Computed values

Al3Sc (scandium trialuminide) (space group Pm-3m), V_Sc–B complex, boron with 4 Al and 1 Sc in its coordination shell; r2SCAN meta-GGA; d_min(B-Al): 2.08 Å; d_min(B-Sc): 2.47 Å; d(B–V_Sc) with the vacancy at the nearest ideal Sc site: 1.66 Å
Al (aluminum) (space group Fm-3m), Ti_Al + B_i defect complex, supercell of 108 sites, pair distance 4.46 Å, 1 shared host neighbour, B with 6 neighbouring Al; r2SCAN meta-GGA; d_min(B-Al): 2.12 Å